SevenNet-0 (machine-learned potential) gives La2RuAlO6 (I4/m) ((001)-plane biaxial strain: +1%) an elastic strain energy of 1.604 meV per atom and an average in-plane stress (tensile positive) of 1.999 GPa. PBE predicts that BaPbSn2O6 (Amm2) has a lattice constant a of 8.313 Å, a b of 5.879 Å, a c-axis length of 5.919 Å, a volumetric mass density of 7.784 g/cc, a mean nearest-neighbour (NN) spacing of 2.187 Å and a minimum distance from Pb to its nearest neighbors of 2.432 Å.